Calculated properties

1. perovskite KCoF3 (space group Pm-3m): DFT-r2SCAN misfit strain for the best symmetry-preserving match to Fe(001) 0.1 %, minimal coincident interface area (MCIA) with Fe(001) at 2% tolerance 16 Å², misfit strain for the best simple lattice match to Fe(001) 0.1 %
2. tetragonal manganese monoxide (space group P4₂/mnm, #136): r2SCAN+U misfit strain for the best symmetry-preserving match to Fe(001) 0.4 %